DFT results

1. wurtzite GaN (space group P63mc), Ge on N's site, charge +1, spin 1, about C3v symmetry, nucleus: Ga with 3 N at 1.90 to 1.92 Å and 1 Ge at 2.35 Å, 2.35 Å from the atom with the most spin, mean of 3 alike: HSE06 (remark: the isotropic part lacks core polarization) isotropic ⁶⁹Ga hyperfine coupling a 19.8 MHz, axial ⁶⁹Ga hyperfine coupling b (A∥ = a + 2b) 27.1 MHz